First-principles data

Formula & Symmetry & System & Theory & Remark & Result \\
\hline
orthorhombic Ir1 Nb1 & Pmma & Ga substituting for Ir (site 1 of 2), 1 of 12 replaced & DFT (r2SCAN) & - & unit-cell parameter a 13.75 angstrom; b 2.855 angstrom; length of lattice vector c 4.849 angstrom; mean distance between the dopant and its 12 nearest neighbours 2.830 angstrom; ΔV$_{atom}$/V$_{atom}$ 0.030 % \\
tetragonal Ba1 Fe2 Se4 (101) surface & I4/m & 4.3 Å thick layer & DFT (r2SCAN) & not the ground state; doubtful & density of electronic states g(E) within roughly 0.2 eV on either side of the Fermi level 0.799 states/eV per atom \\
tetragonal Ag1 Mo7 & P4/mmm & neutral Ag-on-Mo antisite (site 3 of 3), 32 atoms/cell & hybrid DFT (HSE06) & - & density of electronic states g(E) within roughly 0.4 eV on either side of the Fermi level 0.646 states/eV per atom \\
monoclinic Ga1 In3 N4 & Cm & neutral N vacancy defect (site 3 of 8), 32-atom cell, chemical potentials of the pure elements & DFT (PBEsol) & - & defect formation enthalpy ΔH$_f$ 1.68 eV \\
hexagonal H1 Lu1 Te1 (11$\bar{2}$0) surface & P$\bar{6}$m2 & 9.6 Å thick layer & r2SCAN+D3(BJ)-ATM+SOC & - & calculated band gap 1.68 eV \\
monoclinic Ge1 Mn1 S4 & C2/m & atomically thin sheet, 1 monolayer & hybrid DFT (HSE06) & - & VBM depth below vacuum 6.62 eV \\
TbNi2P2 & I4/mmm & (100) surface, 3.8 Å film & PBEsol+DMFT & 4f levels left out & calculated band gap 0.00 eV \\
trigonal Ti2 V4 W3 (10$\bar{1}$0) surface & P$\bar{3}$m1 & 11.3 Å thick layer & r2SCAN+D3(BJ) & - & workfunction 3.78 eV \\
Na2PtS2 & Cmc21 & (100) surface, 5.3 Å film & HISS & doubtful: the k-mesh, or the interpolation on it, may be too coarse & calculated minimum direct energy gap 0.271 eV \\
monoclinic Ca3 Pd4 Sn2 & C2/m & Ga substituting for Sn, 1 of 8 replaced & PET-OMAD-S (machine-learned potential) & - & ΔE$_{sub}$ 0.18 eV \\
monoclinic C8 Si5 W3 & Cm & neutral Si-on-C antisite (site 4 of 8), 32-atom cell, chemical potentials of the pure elements & DFT (PBEsol) & - & defect formation enthalpy ΔH$_f$ 1.82 eV \\
tetragonal Ag2 Au2 Bi1 Sn1 (100) surface & I4mm & 8.3 Å thick layer & SevenNet-0 (machine-learned potential) & - & surface energy per unit area 0.49 J/m2 \\